Simulation summary

formula	space group	system	method	remark	highest zone-center phonon [cm-1]
CaInVF6	P312	-2.25% uniaxial strain along [0001], other dimensions held	PET-OMat-S (machine-learned potential)	without LO-TO splitting	472
Cs2Cu2SSe	Amm2	-	r2SCAN+D3(BJ)-ATM	without LO-TO splitting	405
RhAu2CsCl6	R-3	under 6 GPa	DFT-PBEsol	without LO-TO splitting	382
Hf3Co4Zn	R-3m	-	DFT-r2SCAN	without LO-TO splitting	222
Zn3Au4Ti	P4/mmm	-	DFT-PBEsol	without LO-TO splitting	228
Ir4YCa	F-43m	+2% isotropic strain within the (001) plane	DFT-PBEsol	without LO-TO splitting	230
NbCuO3	C2/m	+3% biaxial strain parallel to (100), zero out-of-plane strain	DFT-r2SCAN	without LO-TO splitting	865
AuV	P4/nmm	in the unit cell of TiAu	PET-OMat-S (machine-learned potential)	without LO-TO splitting	177
Ge6SiC	P3m1	+1.5% biaxial strain in the (0001) plane, other dimensions held	DFT-r2SCAN	without LO-TO splitting	638
ScIn2AlN4	C2/m	-	DFT-PBEsol	without LO-TO splitting	618
In2PtPd	Fm-3m	in the unit cell of PdNiIn2	DFT-r2SCAN	without LO-TO splitting	168
ordered K0.75Rb0.25Cl	Cmmm	-	DFT-r2SCAN	without LO-TO splitting	155